First-principles data

VMo5Ni2 (P-4m2, #115) by OFR2 -> DOS within ~0.4 eV of E_F 1.175 states/eV per atom
CuAuSn (P4_2/mmc, #131) by DFT (r2SCAN) (remark: doubtful: two programs disagree under PBEsol) -> c 6.538 Å
ScZr2Al6 (P6/mmm, #191) by DFT (r2SCAN) -> computed bandgap 0.00 eV
K2YCoO4 (Pm, #6) by DFT (r2SCAN) -> atomic volume 15.1 Å³ per atom
InGa3N3As (Cm, #8), (010) plane strained biaxially by +3% by DFT (r2SCAN) -> lattice parameter a 11.63 Å, unit-cell parameter b 3.399 Å, c 6.287 Å, density 5.982 g/cm^3, mean distance to the closest neighbouring atom 2.064 Å, smallest first-neighbour distance of arsenic 2.365 Å
BaLaCd2Sn2 (P-3m1, #164) by v2-sregTM -> DOS within ~0.2 eV of E_F 0.487 states/eV per atom
FeIn (P6/mmm, #191) by hybrid DFT (HSE06) -> atomic volume 19.5 Å³ per atom
HfNi5 (F-43m) by DFT (r2SCAN) -> density 10.81 g/cm^3, mean distance to the closest neighbouring atom 2.458 Å, lattice parameter a 6.619 Å, Hf-site bond length averaged over the 16 nearest neighbours 2.777 Å [experiment: a = 6.69 Å (fcc)]
Ag2Zn2In2Te3Se3 (P1, #1) by HLE17 -> electron effective mass 0.11 m0
CaNiAu (Imma) by PBEsol+DMFT -> computed bandgap 0.00 eV
VMoSi4C6 (P3m1) by DFT (PBEsol) -> DOS within ~0.4 eV of E_F 0.352 states/eV per atom, Hill shear modulus 121.4 GPa, VRH Young's modulus 307.7 GPa, elastic tensor component C11 425.4 GPa, elastic tensor component C12 134.3 GPa, elastic tensor component C13 102.1 GPa
InGeTe2 (R-3m, #166), (0001) plane strained biaxially by +3% by BEEF-vdW -> DOS within ~0.2 eV of E_F 0.505 states/eV per atom, ⟨v_F⟩ 6.524 10⁵ m/s, E_strained − E_unstrained 8.163 meV atom⁻¹, mean in-plane stress σ_∥ (positive = tensile) 1.417 GPa